formula; case; functional; remark; length of the shortest oxygen–hafnium bond [Å]; O-Hf bond length (max) [Å]; O–Si bond length to the adsorbate [Å]
pristine (-111) facet of m-HfO2; "surface O atom (bonded to 2 Hf, and to Si of the adsorbate; 0.1 Å above the adsorbate-free surface's top heavy atom) beside reacted SiH3(NiPr2) (split into C6H16NSi (on O) and H (on Hf)), coverage 0.76 × 10¹⁴ cm⁻²"; r2SCAN+rVV10; other products may be lower; 2.16; 2.19; 1.65